1. MnCo$_{2}$Pb in Fm$\bar{3}$m: revTPSS (remark: doubtful: it includes the strain energy of another functional's geometry) formation energy 0.2 eV/atom
2. Sc$_{3}$InAl$_{2}$N$_{6}$ in P3m1: PBEsol formation energy -1.4 eV/atom
3. WMo$_{3}$ in Immm: PET-MAD-S 1.6 (machine-learned potential) formation energy 0.0 eV/atom
4. RuPt3 in Pmmm: HSE06 (remark: doubtful: it includes the strain energy of another functional's geometry) formation energy 0.0 eV/atom
5. Co4HfTaSi4 in Cmmm: PBEsol formation energy -0.7 eV/atom
6. W$_{2}$CSi in Imm2: vdW-DF2 formation energy 0.4 eV/atom
7. Zr$_{4}$ZnSnC$_{2}$ in P$\bar{6}$m2: MACE-MPA-0 (machine-learned potential) formation energy -0.7 eV/atom
8. SnSeS$_{4}$ in P2/m: r2SCAN+rVV10 formation energy -0.2 eV/atom
9. AlScN$_{2}$ in C2/m: PBEsol formation energy -1.6 eV/atom
10. Ca$_{2}$ZnNAs in P2$_{1}$/m: PBEsol formation energy -0.9 eV/atom
11. La$_{3}$BiSe$_{3}$ in C2/m: HSE06 formation energy -1.9 eV/atom
12. KRb3SeTe in #160: PBEsol formation energy -1.0 eV/atom
13. LiVCoAl in F$\bar{4}$3m: PBEsol formation energy -0.3 eV/atom
14. GaAl3N2Sb2 in Cmm2: r2SCAN formation energy -0.4 eV/atom
15. In$_{3}$Ga$_{3}$As$_{4}$Bi$_{2}$ in P3m1: PET-MAD-S 1.6 (machine-learned potential) formation energy -0.2 eV/atom
16. In2AlGaTe4 in I-42m: HSE06 formation energy -0.4 eV/atom
17. HfTiNi$_{2}$W$_{2}$ in Imm2: HSE06 formation energy 0.0 eV/atom
18. NbCuIn$_{2}$ in P4/mmm: OFR2 formation energy 0.0 eV/atom
19. Mo$_{3}$RuCN$_{3}$ in Pm: optPBE-vdW formation energy -0.2 eV/atom
20. SrPd7 in Fm-3m: PBEsol formation energy -0.1 eV/atom
21. Sn$_{2}$PbSi$_{5}$ in Cm: vdW-DF3-opt2 formation energy 0.2 eV/atom
22. KInMo$_{2}$O$_{8}$ in P$\bar{3}$m1: r2SCAN formation energy -2.1 eV/atom
23. In$_{3}$PAs$_{2}$ in I$\bar{4}$m2: LDA formation energy -0.2 eV/atom
24. Ag$_{2}$CuGeTe$_{4}$ in I$\bar{4}$2m: r2SCAN formation energy -0.1 eV/atom
25. PtAg in Pmmn: LDA formation energy 0.0 eV/atom
26. La2PtTe in R-3m: HSE06 formation energy -1.5 eV/atom
27. ScTaB$_{2}$ in Amm2: LDA formation energy -0.7 eV/atom
28. CsBiF4 in P4/mmm: LDA formation energy -2.9 eV/atom
29. Sc2HfC2 in Immm: r2SCAN formation energy -0.8 eV/atom
30. ZrTa$_{5}$Al$_{3}$C$_{3}$ in Cm: rev-vdW-DF2 (remark: doubtful: it includes the strain energy of another functional's geometry) formation energy -0.6 eV/atom
31. Sn$_{2}$ZrF$_{8}$ in C2/m: vdW-DF3-opt1 formation energy -3.0 eV/atom
32. Sr$_{2}$ZnO$_{2}$I$_{2}$ in C2/m: AM05 formation energy -2.2 eV/atom